Computed values

compound & space group & functional & remark & static dielectric constant ε0 \\
\hline
Cd2ZnS3 & F222, orthorhombic & PBEsol & doubtful & 9.7 \\